Simulation summary

Q: What does ωB97M-V//ωB97X-D3(BJ) give for fragmentation of a free CoI molecule into Co⁺ + I⁻ by inelastic electron scattering (remark: not checked against measurements)?
A: The 0 K thermochemical limit for the reaction is 7.26 eV.

Task: estimate the B2GP-PLYP-D3(BJ)//ωB97X-D3(BJ) result for gas-phase negative ion formation via e⁻ + MoOBr → MoBr + O⁻ (remark: not checked against measurements).
Answer: 0 K thermochemical limit for the reaction 4.97 eV

Q: What does B2GP-PLYP-D3(BJ)//ωB97X-D3(BJ) give for the gas-phase dissociative ionization e⁻ + WH2F4 → WH2F3 + F⁺ + 2 e⁻ (remark: not checked against measurements)?
A: The 0 K thermochemical limit for the reaction is 22.23 eV.

Task: estimate the CCSD(T)//ωB97X-D3(BJ) result for the gas-phase dissociative electron attachment e⁻ + ZnEt(NHMe) → Zn(NHMe)⁻ + C2H5 (remark: not checked against measurements).
Answer: 0 K thermochemical limit for the reaction 1.83 eV

Q: What does r²SCAN-D4//ωB97X-D3(BJ) give for the gas-phase ion-pair formation e⁻ + HfCl3(OiPr) → HfCl2(OiPr)⁺ + Cl⁻ + e⁻ (remark: not checked against measurements)?
A: The 0 K thermochemical limit for the reaction is 8.69 eV.

Q: What does CCSD(T)//ωB97X-D3(BJ) give for the gas-phase dissociative ionization e⁻ + dmp → (CH3)2NCH2CHCH2⁺ + H + 2 e⁻ (parent molecule: 3-dimethylaminopropyl radical) (remark: not checked against measurements)?
A: The 0 K thermochemical limit for the reaction is 9.12 eV.

Q: What does PBE0-D3(BJ)//ωB97X-D3(BJ) give for the gas-phase ion-pair formation e⁻ + Ti(OEt)3 → Ti(OEt)2⁺ + OEt⁻ + e⁻ (remark: not checked against measurements)?
A: The 0 K thermochemical limit for the reaction is 9.21 eV.

Task: estimate the r²SCAN-D4//ωB97X-D3(BJ) result for the gas-phase dissociative ionization e⁻ + Pd(allyl)2 → Pd(allyl) + allyl⁺ + 2 e⁻ (remark: not checked against measurements).
Answer: 0 K thermochemical limit for the reaction 11.31 eV

Task: estimate the ωB97M-V//ωB97X-D3(BJ) result for the gas-phase dissociative ionization e⁻ + GeH2(OMe2) → GeH2⁺ (as loosely held pieces) + Me2O + 2 e⁻ (remark: not checked against measurements).
Answer: 0 K thermochemical limit for the reaction 9.42 eV

Q: What does PBE0-D3(BJ)//ωB97X-D3(BJ) give for the gas-phase dissociative electron attachment e⁻ + ZnMe(OCH2CF3) → Zn(OCH2CF3)⁻ + CH3 (remark: not checked against measurements)?
A: The 0 K thermochemical limit for the reaction is 1.12 eV.

Q: What does B2GP-PLYP-D3(BJ)//ωB97X-D3(BJ) give for the gas-phase dissociative electron attachment e⁻ + SiH3(NMe2) → SiH3⁻ + NMe2 (remark: not checked against measurements)?
A: The 0 K thermochemical limit for the reaction is 2.55 eV.

Q: What does ωB97M-V//ωB97X-D3(BJ) give for the gas-phase DI channel e⁻ + FeCl(CO)3 → 2e⁻ + Fe(CO)3⁺ + Cl (remark: not checked against measurements; a ground state's spin is unsure)?
A: The 0 K thermochemical limit for the reaction is 10.28 eV.

Q: What does CCSD(T)//ωB97X-D3(BJ) give for the gas-phase dissociative ionization e⁻ + TiCl2I → TiCl2 + I⁺ + 2 e⁻ (remark: not checked against measurements; includes a large, rough spin-orbit shift)?
A: The 0 K thermochemical limit for the reaction is 13.30 eV.

Task: estimate the ωB97M-V//ωB97X-D3(BJ) result for the gas-phase dissociative electron attachment e⁻ + OEt → HCHO + CH3⁻ (parent molecule: ethoxyl radical) (remark: not checked against measurements; a structure keeps a stray imaginary mode).
Answer: 0 K thermochemical limit for the reaction 0.56 eV

Task: estimate the CCSD(T)//ωB97X-D3(BJ) result for gas-phase negative ion formation via e⁻ + CrOBr → CrBr + O⁻ (remark: not checked against measurements; some of this molecule's thresholds have a large triples correction).
Answer: 0 K thermochemical limit for the reaction 3.74 eV

Task: estimate the PBE0-D3(BJ)//ωB97X-D3(BJ) result for the gas-phase dissociative electron attachment e⁻ + (SiMe2OMe)2O → CH3OSi(CH3)2OSi(CH3)2OCH2 + H⁻ (parent molecule: 1,3-dimethoxytetramethyldisiloxane) (remark: not checked against measurements).
Answer: 0 K thermochemical limit for the reaction 3.32 eV

Q: What does B2GP-PLYP-D3(BJ)//ωB97X-D3(BJ) give for the gas-phase dissociative electron attachment e⁻ + AsHBr → AsBr⁻ + H (remark: not checked against measurements)?
A: The 0 K thermochemical limit for the reaction is 1.34 eV.

Q: What does CCSD(T)//ωB97X-D3(BJ) give for the gas-phase DI channel e⁻ + AlH3(NH3) → 2e⁻ + AlH2(NH3)⁺ + H (remark: not checked against measurements)?
A: The 0 K thermochemical limit for the reaction is 9.26 eV.

Q: What does r²SCAN-D4//ωB97X-D3(BJ) give for IrCl⁻ formation by electron attachment to gas-phase IrFCl with loss of a neutral fluorine atom (remark: not checked against measurements; a ground state's spin is unsure)?
A: The 0 K thermochemical limit for the reaction is 2.93 eV.

Task: estimate the ωB97M-V//ωB97X-D3(BJ) result for the gas-phase dissociative electron attachment e⁻ + CF2ClBr → CFClBr + F⁻ (remark: not checked against measurements).
Answer: 0 K thermochemical limit for the reaction 1.58 eV

Task: estimate the PBE0-D3(BJ)//ωB97X-D3(BJ) result for the gas-phase dissociative ionization e⁻ + Nb(NtBu)(OH) → Nb(NtBu) + OH⁺ + 2 e⁻ (remark: not checked against measurements; a ground state's spin is unsure).
Answer: 0 K thermochemical limit for the reaction 17.59 eV

Q: What does ωB97M-V//ωB97X-D3(BJ) give for the gas-phase dissociative electron attachment e⁻ + SiEt3Cl → SiEt3 + Cl⁻ (remark: not checked against measurements)?
A: The 0 K thermochemical limit for the reaction is 1.60 eV.

Q: What does r²SCAN-D4//ωB97X-D3(BJ) give for the gas-phase dissociative electron attachment e⁻ + AlH(NHMe) → AlH⁻ + NHMe (remark: not checked against measurements)?
A: The 0 K thermochemical limit for the reaction is 2.48 eV.

Task: estimate the r²SCAN-D4//ωB97X-D3(BJ) result for the gas-phase dissociative electron attachment e⁻ + SnMeCl → SnMe + Cl⁻ (remark: not checked against measurements).
Answer: 0 K thermochemical limit for the reaction 0.45 eV